Calculated properties

monoclinic Zn3Cd3S2Te4 [Pm, no. 6] by r2SCAN => density 5.399 g/cm³, mean distance to the closest neighbouring atom 2.541 angstrom, length of lattice vector a 7.451 angstrom, unit-cell parameter b 4.310 angstrom, unit cell dimension c 10.61 angstrom, β (conventional cell) 90.19 °
BaMg2P2O8 [P-3], (10-11) surface, 4.0 Å film by HISS => E_vac − E_CBM 1.61 eV
rhodium niobium oxide (RhNbO4), (001)-oriented film, roughly 13 angstroms thick, using the ordered phase's crystallographic axes by TM => calculated direct band gap 0.745 eV
BaPdCl4 [Pbcn], (010) surface, 18.6 Å film by HSE06 => surface energy σ 0.19 J m-2